Calculated properties

Within DFT (r2SCAN), an O atom (bonded to 1 In and 2 Ga; 1.71 Å from the defect) at interstitial H (charge +1; as a hydroxyl; nearest metals In at 2.5 Å, In at 2.7 Å, In at 2.7 Å, Ga at 2.8 Å and Ga at 2.9 Å) in amorphous In-Ga-O with In:Ga = 3:1 (remark: not checked against measurements; a learned potential made the glass; includes a lasting rearrangement of the glass; without the cell's charged background, about 0.2 eV higher per unit of positive charge; with the core hole its sign may differ) is found to have an initial-state O 1s binding-energy shift (relative to its element's mean in the defect-free film) of -0.01 eV and an initial-state O 1s binding-energy shift (relative to the same atom without the defect) of 0.26 eV. Within r2SCAN+rVV10, one Kr atom in glassy SiO2 (at the bottleneck of one simulation cell, within a ring of 7 Si and 7 O, centered 2.19 Å from the nearest atom of the unperturbed glass, shortest contact Kr···O 2.63 Å) (remark: a learned potential made the glass) is found to have a length of the hop over the barrier of 4.2 Å, a largest net move of an atom of the glass in the hop over the barrier of 0.2 Å, a barrier of that single hop from its shallower side (at coarser settings) of 1.20 eV and a barrier of that single hop from its deeper side (at coarser settings) of 1.88 eV. Within rev-vdW-DF2, the reaction Al(hfac)(CH3)2* → Al(CH3)2* + hfac* on Al-terminated θ-CuAl2(001) (hfac: hexafluoroacetylacetonate) (remark: this method missed its lab check) is found to have an activation barrier from the adsorbed reactant of 0.74 eV and an energy of the transition state relative to the gas-phase reactant of -1.75 eV. As on Si's site next to interstitial F in diamond cubic Si (Fd-3m) (charge +1, spin 1/2, about Cs symmetry, nucleus: Si with 4 Si at 2.34 to 2.35 Å, 5.59 Å from the atom with the most spin) was studied in DD-PBE0 on HSE06 geometries (remark: this charge is never the stable one; probably depends on the cell's size; the isotropic part lacks core polarization), where its isotropic ²⁹Si hyperfine coupling a equals -19.2 MHz and its axial ²⁹Si hyperfine coupling b (A∥ = a + 2b) equals -1.07 MHz. the gas-phase reaction BiBr3 → BiBr2 + Br was studied in a collision-limit estimate on r2SCAN-D4//PBE0-D3(BJ) (remark: not checked against measurements), where its log10 of an upper bound on the high-pressure rate constant in s⁻¹ (200 °C) equals -10.7, its log10 of an upper bound on the high-pressure rate constant in s⁻¹ (300 °C) equals -5.9 and its log10 of an upper bound on the high-pressure rate constant in s⁻¹ (400 °C) equals -2.5. Within harmonic transition-state theory on r2SCAN+rVV10//rev-vdW-DF2, scission of surface-bound Ir(CH2CHCH2)(CO)3 into surface-bound Ir(CO)3 and CH2CHCH2 on Ir(111) (remark: the same calculation in rev-vdW-DF2 missed its lab check on barriers; a bond is so stretched that an adsorbate may be little more than its pieces; a ligand is bound by another atom than usual; it probably has a faster way to split) is found to have a log10 of the forward rate constant in s⁻¹ (200 °C) of 6.7, a log10 of the forward rate constant in s⁻¹ (300 °C) of 7.6 and a log10 of the forward rate constant in s⁻¹ (400 °C) of 8.3. a layer of SiH adsorbed on the silicon-terminated (210) face of TiSi (indexed with b < c < a) (periodic surface cell of 0.97 square nanometres) was studied in RPBE//rev-vdW-DF2 (remark: not checked against measurements), where its mean formation energy per adsorbate (14.4 per nm², against SiH4(g) and H2(g)) equals 0.15 eV and its mean formation energy per adsorbate (15.4 per nm², against SiH4(g) and H2(g)) equals 0.26 eV. interstitial O near the interface of amorphous HfO2 on amorphous InGaZn4O7 (1.2 Å into the amorphous HfO2 from interface 1, bonded to 2 O at charge +2, bonded to 2 Hf + 1 Zn at charge -2, Fermi level at the VBM of amorphous InGaZn4O7, against O2 molecules) was studied in hybrid DFT (HSE06) (remark: one site in one model; its depth differs with its charge; not checked against measurements), where its formation energy (charge +2) equals -1.56 eV. [1-210](30-31) STGB of hcp Zr was studied in DFT-PBEsol (remark: not checked against measurements; a lower structure may exist; the work of separation may be too high; may not be converged; may depend on the cell's size), where its work of separation equals 3.31 J/m². Within r2SCAN+rVV10, SiHMe3 adsorbed on fluorinated monoclinic ZrO2(-111), with 18.0 F per nm² (undissociated, 0.75 molecules/nm²) (remark: the surface is metastable, as it has a lower form; a bond of the surface opens) is found to have a deformation energy of the surface of 0.27 eV, a deformation energy of the adsorbate of 0.08 eV, an interaction energy of the deformed adsorbate and surface of -1.15 eV and a nonlocal dispersion term of the adsorption energy of -0.37 eV. HfO2 (polar orthorhombic, No. 29) doped with Ca and Nb on 3.12% and 6.25% of the cation sites respectively (zero external stress, one Hf29Nb2CaO64 SQS supercell, one domain, index 1 for the long axis and 3 for the polar axis, pointing along P relative to fluorite) was studied in DFT-PBEsol (remark: not checked against measurements), where its elastic constant C44 equals 88 GPa, its elastic constant C55 equals 89 GPa and its elastic constant C66 equals 129 GPa. the reaction SiOCH(CH2N(CH3)2)(CH3)* → dmap* + Si* on Ni(111) (dmap: 1-dimethylamino-2-propoxide) was studied in r2SCAN+rVV10//rev-vdW-DF2 (remark: the same calculation in rev-vdW-DF2 missed its lab check), where its activation barrier from the adsorbed reactant equals 1.04 eV. Ru(acac)2(CO)2 adsorbed on Ru(0001) precovered with 3.8 NH per nm² (1.59 nm² cell, acac: acetylacetonate) was studied in optB88-vdW//rev-vdW-DF2 (remark: the same calculation in rev-vdW-DF2 missed its lab check on clean surfaces), where its adsorption energy (negative if bound) equals -2.27 eV and its change in adsorption energy from the clean surface (positive if weaker) equals 0.49 eV. the gas-phase ion-pair formation e⁻ + InMe(SMe) → InMe⁺ + SMe⁻ + e⁻ was studied in CCSD(T)//ωB97X-D3(BJ) (remark: not checked against measurements), where its thermochemical threshold energy at 0 K equals 7.13 eV. Within DLPNO-CCSD(T)/CBS//B3LYP-D4 plus ωB97M-V/SMD solvation, the breaking of the Si-O bond in a cluster model of SiO2, Si(OH)3-OSiH3, on reaction with HF in the aqueous phase (1 further explicit water, etchant at 1 mol/L, associative path) (remark: this method missed its lab check; the change with temperature is unreliable) is found to have a log10 of the Eyring rate per bond in s⁻¹ (80 °C, 1 mol/L of etchant) of -0.7. SiH4 adsorbed on Si-terminated ZrSi2(021) (axes c < a < b) was studied in optB88-vdW//rev-vdW-DF2 (remark: the same calculation in rev-vdW-DF2 missed its lab check on binding energies), where its harmonic free energy of adsorption at 10 Pa (200 °C) equals 0.69 eV, its harmonic free energy of adsorption at 10 Pa (300 °C) equals 0.89 eV and its harmonic free energy of adsorption at 10 Pa (400 °C) equals 1.10 eV. Within dielectric-dependent range-separated hybrid r2SCAN, Mo-substitutional W in freestanding ML 2H-MoSe2 is found to have a most stable charge with Fermi level in mid gap of 0.00 e and an only stable charge of 0.00 e. Within DFT (r2SCAN), an O atom (neighbours Ga at 1.80 Å (which has 4 O), Zn at 2.08 Å (4 O), In at 2.12 Å (5 O)) in amorphous In-Ga-Zn oxide (In:Ga:Zn = 4:2:3) (defect-free, quenched sample 6) (remark: not checked against measurements; a learned potential made the glass) is found to have an initial-state O 1s binding-energy shift (relative to its element's mean in the defect-free film) of 0.25 eV. the gas-phase ion-pair formation e⁻ + ZnMe(GeH3) → Zn(GeH3)⁺ + CH3⁻ + e⁻ was studied in CCSD(T)//ωB97X-D3(BJ) (remark: not checked against measurements), where its thermochemical threshold energy at 0 K equals 9.87 eV. Within ωB97M-V//ωB97X-D3(BJ), gaseous CuCp(thf) (name: (cyclopentadienyl)(tetrahydrofuran)copper) is found to have a C 2p share of the orbital emptied by vertical ionization of 76 %, a Cu 3d share of the orbital emptied by vertical ionization of 21 % and a root-mean-square radius of the orbital emptied by vertical ionization of 1.8 Å. one N atom replacing one O atom in amorphous Ga-Zn oxide (Ga:Zn atomic ratio 1:5) (3-fold O site, pre-defect distances 1.88/1.90 Å to Zn and 1.98 Å to Ga) was studied in DFT (r2SCAN) (remark: a learned potential made the glass; not checked against measurements, and a related check on crystals missed; one site in one model; includes a lasting rearrangement of the glass), where its transition level above valence band (+1/-1) equals 0.98 eV. The complex formed by F incorporated on the O sublattice and an O vacancy (F_O–V_O) in monoclinic HfO2 (charge 0, spin 1/2, on the O site with 4 Hf at a mean 2.20 Å and the O site with 3 Hf at a mean 2.08 Å, about C1 symmetry, nucleus: Hf with 7 O at 2.04 to 2.27 Å, 3.57 Å from the atom with the most spin) was studied in hybrid DFT (HSE06) (remark: hardly checked against measurements for such a metal; the orbital term is left out, and may be large; the isotropic part lacks core polarization), where its principal ¹⁷⁷Hf hyperfine value (smallest in size) equals 8.44 MHz, its principal ¹⁷⁷Hf hyperfine value (middle in size) equals 9.33 MHz and its principal ¹⁷⁷Hf hyperfine value (largest in size) equals 9.55 MHz. Within DFT (r2SCAN), an O atom (of a hydroxyl; neighbours In at 2.12 Å (which has 6 O), In at 2.13 Å (6 O); H at 0.963 Å; 0.96 Å from the defect) at interstitial H (charge +1; as a hydroxyl; nearest metals In at 2.6 Å, In at 2.7 Å, Ga at 3.0 Å, Ga at 3.0 Å and Zn at 3.4 Å) in non-crystalline InGaZnO4 (remark: such values missed their lab check; a learned potential made the glass; the sign means little, as η is near 1) is found to have a quadrupole coupling C_Q of ¹⁷O of -7.48 MHz and a field-gradient asymmetry η of 0.87. Within PBE0-D3(BJ)/SMD//B3LYP-D4 with no outer waters, the anation of [InCl4(H2O)2]⁻ by Cl⁻ to [InCl5(H2O)]²⁻ in aqueous media (leaving group H2O) (remark: the same calculation in ωB97M-V/SMD missed its lab check; the method's mean absolute error on like measurements is 8.8 log units) is found to have a log10 of the binding constant at 25 °C of 2.7.